Calculated properties

## Rb2NaAuO (P4/mmm, no. 123)
WC results
remark: doubtful
hole effective mass (harmonic mean over directions): 1.438 mₑ

## CaYIr2Rh2 (Imm2, no. 44)
DFT-r2SCAN results
average DOS within approximately ±0.4 eV of the Fermi level: 0.729 states/eV per atom
maximum phonon frequency at Γ (simulation cell): 244.8 1/cm
mixing enthalpy with respect to F-43m CaYIr4 and F-43m CaYRh4: -9.837 meV per atom

## GaAlB3N5 (R3m), +1.5% biaxial strain in the (0001) plane
r2SCAN+D4 results
ε_s: 10.3

## Al5P2Sb3 (I-4m2, no. 119)
DFT-r2SCAN results
remark: without LO-TO splitting
top zone-centre optical mode: 411 1/cm

## PdCuZn (I4mm)
DFT-r2SCAN results
average DOS within approximately ±0.2 eV of the Fermi level: 0.330 states/eV per atom
mean carrier speed at the Fermi energy: 7.633 10⁵ m/s

## Pb2Ti3O8 (C2/m, no. 12)
DFT-PBEsol results
formation energy from the elements: -2.54 eV per atom

## TiMnCoSn (F-43m, no. 216)
DFT-PBEsol results
V/N: 13.4 A^3/atom

## BaMnNiSbAs (C2221, no. 20)
DFT (LDA) results
remark: doubtful: it includes the strain energy of another functional's geometry
mixing enthalpy with respect to I-4m2 BaMnNiAs2 and I-4m2 BaMnNiSb2: 10.29 meV per atom

## BF2 (P21/c, no. 14), at p = 4 GPa
r2SCAN+D3(BJ) results
remark: without LO-TO splitting
top zone-centre optical mode: 1446 1/cm

## IrPt3Sn8 (Pm-3m, no. 221)
DFT-PBEsol results
remark: doubtful
average DOS within approximately ±0.4 eV of the Fermi level: 0.374 states/eV per atom
mixing enthalpy with respect to Fm-3m PtSn2 and Fm-3m IrSn2: -16.38 meV per atom

## TlSrFCl2 (P21/m, no. 11), in the unit cell of TlCdFCl2
rVV10 results
lowest zone-center optical phonon frequency (negative if imaginary): 35.49 1/cm

## Sc2YGaN4 (R3m), on the lattice of Sc2InGaN4
r2SCAN+D3(BJ) results
ε_s: 39.7